Calculated properties

Crystal; Symmetry; Case; Functional; Remark; Result
gas-phase reaction BMe2(OEt) → BHMe2 + MeCHO; -; -; CCSD(T)//PBE0-D3(BJ); not checked against measurements; reaction enthalpy at 298 K 208.9 kJ/mol
amorphous In-Ga-Zn oxide (In:Ga:Zn = 4:1:1); -; "In atom (bonded to 6 O; 3.13 Å from the defect) at interstitial H (charge +1; as a hydroxyl; nearest metals In at 2.7 Å, In at 2.7 Å, In at 2.8 Å, In at 3.0 Å and In at 3.1 Å)"; HSE06 on r2SCAN geometries; "such values missed their lab check, which had only other elements; a learned potential made the glass; the structure isn't a minimum in HSE06; includes a lasting rearrangement of the glass"; quadrupole coupling C_Q of ¹¹⁵In 178 MHz
dangling bond of Si3≡Si• type near the Si(001)/SiO2 interface; -; 0.7 Å into the Si from interface 2, total charge +1, reaction: Si-H + H in a bond of the channel → bare Si + H2; HSE06; "one path at one site in one model; an end point may not be fully relaxed; the reactants have a lower arrangement; this method missed its lab check"; "forward barrier 0.68 eV; reaction energy (final less initial state) 0.36 eV"
CH3-covered Si-terminated Mo5Si3(110); -; surface cell area 1.01 nm²; RPBE//rev-vdW-DF2; "not checked against measurements; the surface itself rearranges; at best metastable in rev-vdW-DF2; a forced packing, past saturation"; mean adsorption energy per adsorbate (negative if bound) (13.9 per nm²) -0.46 eV
single gas-phase pair of neutral C and Hf atoms; -; in the lowest electronic state located; scalar-relativistic r2SCAN; -; "highest occupied orbital energy (0.2 Å apart) -4.30 eV; highest occupied orbital energy (0.25 Å apart) -5.68 eV; highest occupied orbital energy (0.3 Å apart) -5.97 eV; highest occupied orbital energy (0.35 Å apart) -5.17 eV; highest occupied orbital energy (0.4 Å apart) -4.12 eV; highest occupied orbital energy (0.45 Å apart) -3.36 eV"
interstitial H near the interface of HfO2/SiO2 on Si(110); -; 2.7 Å into the amorphous SiO2 from interface 3, the second interface of SiO2 with HfO2, bonded to 1 O at charge +1, bonded to 2 Hf at charge -1, Fermi level at the VBM of Si, against H2 molecules; HSE06; "one site in one model; its depth differs with its charge; not checked against measurements"; "formation energy (charge +1) -1.16 eV; formation energy (charge -1) 0.78 eV"
orthorhombic CaCdPd; Pnma; after r2SCAN structural relaxation, unit cell with b < a < c; r2SCAN+SOC; -; mean Fermi velocity 7.09 ×10⁵ m/s
an isolated pair of neutral Sc and Pb atoms; -; lowest electronic state found, classical scattering by the repulsive part of the potential, Pb striking Sc at rest, by laboratory energy; scalar-relativistic r2SCAN; not checked against measurements; "nuclear stopping cross section (at 561 eV) 822 eV Å²; nuclear stopping cross section (at 1683 eV) 1490 eV Å²; nuclear stopping cross section (at 5609 eV) 2670 eV Å²; nuclear stopping cross section (at 16827 eV) 4220 eV Å²"
low quartz (O2Si); -; O–Sn complex (O_i–Sn_Si), charge -2, C1 symmetry, atom: the defect's O, with 2 Si and 1 Sn as neighbours; RPBE at r2SCAN's lattice; -; single-atom (Einstein) wavenumber (stiffest axis, with all other atoms held) 674 cm-1
H-terminated Si(111) with one H per top-layer Si atom; -; etch step (*Si)SiBr3 + HF(g) + H2O(g) → *SiH + H2O(g) + SiBr3F(g) (HF breaking the last Si-Si back bond, with H2O as the proton's relay), 1.15 nm² surface cell; ωB97M-V//r2SCAN+rVV10 with a CCSD(T) cluster correction; not checked against measurements; "co-adsorption energy of both molecules before reaction (negative if bound) -0.68 eV; reaction energy (from the separated reactants to the separated products) -0.80 eV; reaction energy (from the separated reactants to the adsorbed products, before desorption) -1.27 eV; desorption energy of both gaseous products 0.47 eV"
HfCl4 on the bare molybdenum (110) surface; -; 0.89 intact molecules per nm²; RPA@PBEsol//r2SCAN+rVV10; not checked against measurements; adsorption energy (negative if bound) -2.79 eV
water interstitial (H2O or 2 OH) in amorphous In-Ga-Zn oxide of atomic ratio In:Ga:Zn = 3:2:1; -; at a site beside a void where it rests at charge 0 as two hydroxyls, with O bonded to Ga at 1.92 Å, In at 2.19 Å, In at 2.40 Å, and O bonded to In at 2.07 Å, In at 2.13 Å; HSE06; "a learned potential made the glass; not checked against measurements, and a related check on crystals missed; one site in one model"; energy as two hydroxyls less that as the whole molecule -0.55 eV